First-principles data

CuCo₂Y₅ [I4/mcm]
functional: DFT-r2SCAN
magnetic moment per atom: 0.00 μB/atom

Ni₂Co₁₅Y₂ [R-3m]
functional: DFT-r2SCAN
magnetic moment per atom: 1.39 μB/atom

CrNiO₄ [Cmcm]
functional: r²SCAN+U
magnetic moment per atom: 0.00 μB/atom

Ag2MnSbS4 [Pmn21]
functional: DFT-r2SCAN
magnetic moment per atom: 0.50 μB/atom

6H-perovskite Ru₂GdBa₃O₉
functional: DFT-r2SCAN
magnetic moment per atom: 0.00 μB/atom

C₇H₆CuMo₂N₄O₇ [P-1]
functional: r²SCAN+rVV10
magnetic moment per atom: 0.00 μB/atom

GdTlCs₂F₆ [Fm-3m]
functional: DFT-r2SCAN
magnetic moment per atom: 0.70 μB/atom

Ir₂Ba₃LiO₉ [P6₃/mmc]
functional: DFT-r2SCAN
magnetic moment per atom: 0.00 μB/atom